Computed values

Crystal, Space group, System, Functional, V/N [Å³/atom]
Y2AsN, No. 123, P = 2.5 GPa, GGA-PBEsol, 18.9
Ta2GaC MAX phase, P63/mmc, -, GGA-PBEsol, 14.0